First-principles data

Formula  Symmetry  Theory  Mean atomic volume [A^3/atom]
Sr2Ni4Ga3Ge  P-4m2  DFT (r2SCAN)  17.5
KRbAs  Pmma  r²SCAN+rVV10  38.4